Compound, Symmetry, Case, Method, Remark, Result
diamond cubic Si, -, substitutional germanium next to substitutional indium, HSE06, Ge_Si–In_Si(0) may not be converged, "association energy (positive = bound) for p-type limit, E_F = E_v 0.11 eV; association energy (positive = bound) for neutral pair from neutral constituents 0.11 eV"
beta-Si3N4, P63/m, Ge on Si's site next to Ti on Si's site, r²SCAN, -, association energy (positive = bound) for (Ge_Si-Ti_Si) (q = 0) formed from Ge_Si (q = 0) + Ti_Si (q = 0) -0.03 eV; association energy (positive = bound) for (Ge_Si-Ti_Si) (q = -1) formed from Ge_Si (q = 0) + Ti_Si (q = -1) -0.03 eV
HfZrO4, Pc, "La on Hf's site next to Sc on Hf's site, an ordered alloy", PBE0, the host may rearrange around La_Hf–Sc_Hf(0), association energy (positive = bound) for (La_Hf-Sc_Hf) (q = 0) formed from La_Hf (q = 0) + Sc_Hf (q = 0) 1.07 eV
m-ZrO₂, -, oxygen vacancy next to hydrogen at an interstitial site, r²SCAN, -, association energy (positive = bound) for (V_O-Hᵢ) (q = +3) formed from V_O (q = +2) + Hᵢ (q = +1) -0.19 eV; association energy (positive = bound) for (V_O-Hᵢ) (q = -1) formed from V_O (q = 0) + Hᵢ (q = -1) 0.88 eV; association energy (positive = bound) for (V_O-Hᵢ) (q = -2) formed from V_O (q = -1) + Hᵢ (q = -1) 0.72 eV
α-Al2O3, R-3c, C on Al's site next to C on Al's site, PBE0, -, association energy (positive = bound) for (C_Al-C_Al) (q = +4) formed from C_Al (q = +2) + C_Al (q = +2) 0.55 eV; association energy (positive = bound) for (C_Al-C_Al) (q = +3) formed from C_Al (q = +1) + C_Al (q = +2) 1.09 eV; association energy (positive = bound) for (C_Al-C_Al) (q = +2) formed from C_Al (q = +1) + C_Al (q = +1) 1.44 eV; association energy (positive = bound) for (C_Al-C_Al) (q = -2) formed from C_Al (q = -1) + C_Al (q = -1) 4.61 eV
2H-MoS2, P63/mmc, Cl on S's site next to Ta on Mo's site, r²SCAN, -, association energy (positive = bound) for (Cl_S-Ta_Mo) (q = 0) formed from Cl_S (q = +1) + Ta_Mo (q = -1) 0.64 eV; association energy (positive = bound) for (Cl_S-Ta_Mo) (q = -1) formed from Cl_S (q = 0) + Ta_Mo (q = -1) 0.22 eV
monoclinic Ga₂O₃, -, indium-for-gallium substitution next to an indium-for-gallium substitution, HSE06, -, association energy (positive = bound) for (In_Ga-In_Ga) (q = 0) formed from In_Ga (q = 0) + In_Ga (q = 0) 0.01 eV
anatase (TiO₂), -, magnesium-for-titanium substitution next to a magnesium-for-titanium substitution, HSE06, the host may rearrange around Mg_Ti–Mg_Ti(-1), association energy (positive = bound) for (Mg_Ti-Mg_Ti) (q = -1) formed from Mg_Ti (q = -1) + Mg_Ti (q = 0) 1.28 eV